monoclinic Li₂MnO₃ (at 6 GPa) was studied in LDA, where its net magnetic moment μ equals 0.0 μ_B/atom.